{"formula": "As1 Se1 Y2", "sg": "Pmmn", "xc": "PET-OMAD-S (machine-learned potential)", "shear modulus (Hill average) [GPa]": 42.49, "Young's modulus (Hill average) [GPa]": 108.4, "Poisson's ratio (Hill average)": 0.276, "longitudinal speed of sound in a polycrystal [km/s]": 4.822, "transverse speed of sound in a polycrystal [km/s]": 2.682, "elastic Debye temperature [K]": 311.3}
{"formula": "Ag1 P1 Sn1", "sg": "R3m", "xc": "SOGGA", "lowest optical phonon at the zone centre (negative if imaginary) [cm⁻¹]": 51.62}